First-principles data

H_i near the interface of In0.5Ga0.5P grown pseudomorphically on GaAs(001) (7.1 Å into the GaAs from interface 1, bonded to 1 As + 1 Ga at charge +1, bonded to 1 Ga at charge -1, Fermi level at the VBM of GaAs, against H2 molecules) was studied in HSE06 (remark: one site in one model; not checked against measurements), where its defect formation energy in charge state +1 equals 0.81 eV, its defect formation energy in charge state 0 equals 2.05 eV and its defect formation energy in charge state -1 equals 2.42 eV.
COOH adsorbed on Ir(211) precovered with 9.1 CO per nm² (1.09 nm² cell) was studied in r2SCAN+rVV10//rev-vdW-DF2 (remark: the same calculation in rev-vdW-DF2 missed its lab check on clean surfaces), where its formation energy (gas-phase references: H2O, CH4, H2) equals 1.42 eV and its adsorption energy difference from the bare surface (positive if weaker) equals 0.76 eV.